Compound; Case; Theory; Remark; Kinetic energy Ek of Ar after scattering from the surface [eV]; Fraction of incident energy retained by the reflected Ar [%]; Exit angle of the scattered Ar from the surface normal [deg]; Ar scattering angle on reflection (0 = undeflected) [deg]
bare Si(100), with buckled dimers (p(2×2)); one impact of a neutral 15 eV Ar atom, incident along the normal, aimed at a point 0.1 Å from the highest Si atom, on a line that passes 0.10 Å from Si at the top and 1.82 Å from Si 1.4 Å below the top, slab at 0 K; r2SCAN molecular dynamics; "not checked against measurements; one trajectory, not a mean"; 0.79; 5.3; 49; 131